When an O atom (in C6H19GaHfN3O2; bonded to H and Ga; accepting an H bond from O) of the adsorbed product of the step Ga-O-H* + Hf(NMe2)4 → Ga-O-Hf(NMe2)3* + HNMe2 (earlier: GaMe3 binds at O-H and loses Me as CH4, then H2O replaces the grafted group's Me with OH, releasing CH4 (twice)) on low-cristobalite SiO₂ (101) facet terminated by single silanols at 4.9/nm² (coverage = 0.61/nm2) is calculated with HSE06 ΔSCF on r2SCAN+rVV10 geometries (remark: its lab check passed, but had no case like this; the product may have lower forms), the O 1s core-electron binding energy (CEBE) from the adsorbate-free substrate's vacuum level on a scale anchored to one measured line is 537.92 eV and the ΔBE(O 1s) vs. the substrate peak is -0.03 eV. When a surface O atom (bonded to 2 Al, and to Al of the adsorbate; level with the adsorbate-free surface's top heavy atom) beside the adsorbed product of the step O-H* + AlMe2Cl → O-AlMeCl* + CH4 on hydroxylated (0001) surface of α-Al₂O₃ with a bridging OH density of 15.3 nm⁻² (coverage = 0.73/nm2) is calculated with r2SCAN ΔSCF on r2SCAN+rVV10 geometries (remark: its lab check passed, but had no case like this; the product may have lower forms), the O 1s core-electron binding energy (CEBE) from the adsorbate-free substrate's vacuum level on a scale anchored to one measured line is 534.01 eV, the ΔBE(O 1s) vs. the substrate peak is -0.23 eV, the O 1s initial-state shift vs. the substrate line is -0.61 eV and the final-state contribution to the O 1s core-level shift relative to the substrate peak is 0.38 eV. We ran PBEsol ΔSCF on r2SCAN+rVV10 geometries on an O atom (in Cl2HHfO; bonded to H and Hf, and to Hf of the surface) of the adsorbed product of the step O-HfCl3* + H2O → O-HfCl2(OH)* + HCl (earlier: HfCl4 binds at O-H and loses Cl as HCl) on hydroxylated (-111) surface of monoclinic HfO₂ with 2.3 terminal and 2.3 bridging OH groups per nm² (coverage = 0.76/nm2) (remark: its lab check passed, but had no case like this; the product may have lower forms) and found that its O 1s core-electron binding energy (CEBE) from the adsorbate-free substrate's vacuum level on a scale anchored to one measured line is 536.90 eV and its ΔBE(O 1s) vs. the substrate peak is 1.55 eV.